Simulation summary

## CaZn₂AsBi (#156)
DFT (LDA) results
mean atomic volume: 22.7 Å^3/atom